isolated slab with 4 metal-atom layers built from bulk ferroelectric Pca21 HfO$_2$ in the (001) orientation, polar c axis, 26 Å² surface cell with 2 H$_2$O adsorbed per face and 1 H⁺ moved from the P+ face to the P− face
functional: one-shot HSE06 on r²SCAN+rVV10 orbitals and geometries
remark: not checked against measurements; sensitive to the arrangement of H; the k-mesh can miss a band edge
electron affinity (from the bulk band edge, polarization's positive face): 0.57 eV
electron affinity (from the bulk band edge, polarization's negative face): 0.01 eV